Computed values

When Rh(CH3)(PF3)2(a) → Rh(PF3)2(a) + CH3(a) on the rhodium (211) surface is calculated with rev-vdW-DF2 (remark: this method missed its lab check), the activation barrier relative to the adsorbed reactant is 0.07 eV.

When the Hf(HCl)NCl2* fragmentation step giving HfNCl2* + HCl* on a HfN(100) slab with an Hf/N mixed termination is calculated with rev-vdW-DF2 (remark: freeing the products takes more than this barrier; a reactant or product has no intact minimum), the Hf–Cl distance in the transition state, breaking bond is 3.83 angstrom, the abs(ν_imag) at the TS, rigid slab is 46 1/cm, the q_ads(TS), net Bader charge is -0.98 e and the zero-point energy correction to the forward activation energy is 0.00 eV.

When the band of the symmetric N-C stretch of CH3 bonded to N (mixed with the rock of CH3 bonded to N; one mode per cell) at the reacting site after the step SiMe3(NMe2) → SiMe3* + NMe2* on bare α-Al2O3(0001) (1.4 nm² cell) is calculated with r²SCAN+rVV10 (remark: not checked against measurements; the product may have lower forms), the infrared intensity per cell for polarization perpendicular to the surface is 41 km/mol.

When interstitial Au in C (Fd-3m) is calculated with r²SCAN with HSE06 band edges (remark: a lower state may be missing; not converged with the cell's size; spin-orbit coupling matters here, and is left out; less sure for a partly filled d or f shell; an unsure finite-size correction; the host's gap may be too narrow; the guest may have taken a host atom's site), the (2+/1+) CTL above the VBM is 0.43 eV and the (2+/1+) CTL below the CBM is 4.87 eV.

When HfAs2 (#62) (r2SCAN structure, axes b < a < c) is calculated with PBEsol + Boltzmann transport with a constant mean free path (remark: the same calculation in r2SCAN missed its lab check; a component's sign depends on the scattering that is assumed; so anisotropic that a polycrystal's value can lie far from the mean), the ordinary RH at 295 K (H ∥ a, low-field limit, negative if electron-like) is 61.8 ×10⁻¹⁰ m³/C, the initial slope dρ_H/dB of the ordinary Hall resistivity for B ∥ b at 295 K (negative if electron-like) is -75.3 ×10⁻¹⁰ m³/C, the low-field ordinary Hall coeff. (295 K, B ∥ c, n-type negative) is -18.3 ×10⁻¹⁰ m³/C and the direction-averaged initial slope dρ_H/dB of the ordinary Hall resistivity at 295 K (negative if electron-like) is -10.6 ×10⁻¹⁰ m³/C.

When the gas-phase ion-pair formation e⁻ + In(SiH3)2 → In(SiH3)⁺ + SiH3⁻ + e⁻ is calculated with B2GP-PLYP-D3(BJ)//ωB97X-D3(BJ) (remark: not checked against measurements), the thermodynamic threshold (T = 0 K) is 7.07 eV.

We ran RPBE on r²SCAN+rVV10 geometries on a shorted capacitor of tetragonal (P4mm) BaTiO3 (001) between RuO2-ended SrRuO3(001) electrodes (17 cation planes thick, ending in BaO, at -3% biaxial strain, cubic perovskite SrRuO3 strained to fit the film, abrupt single-domain model) (remark: the same calculation in r2SCAN+rVV10 missed its lab check; sensitive to the k-mesh; sensitive to spin; carriers spilled into the film in r2SCAN+rVV10, so barriers and fields reflect a pinned band edge, not the interface; includes any change in the interface's bonding) and found that its electron barrier with polarization pointing away from the electrode minus that with it pointing toward the electrode is 1.30 eV.

When an isolated pair of neutral Cr and Lu atoms (lowest electronic state found, head-on collision, by centre-of-mass energy) is calculated with scalar-relativistic r²SCAN (remark: not checked against measurements), the distance of closest approach at 1 eV is 1.884 angstrom, the distance of closest approach at 3 eV is 1.705 angstrom, the distance of closest approach at 10 eV is 1.496 angstrom, the distance of closest approach at 30 eV is 1.279 angstrom, the distance of closest approach at 100 eV is 1.036 angstrom and the distance of closest approach at 300 eV is 0.830 angstrom.